First-principles data

rev-vdW-DF2 gives a 4-monolayer-thick WS$_2$ film stacked AbA/BcB/CbC/BcB from bottom to top (sites lettered from the bottom, anions in capitals) (remark: not checked against measurements) a vdW gap d$_{vdW}$ between layers 1 and 2 from the bottom (atomic plane to atomic plane) of 3.051 Å, a vdW gap d$_{vdW}$ between layers 2 and 3 from the bottom (atomic plane to atomic plane) of 3.055 Å and a vdW gap d$_{vdW}$ between layers 3 and 4 from the bottom (atomic plane to atomic plane) of 3.056 Å.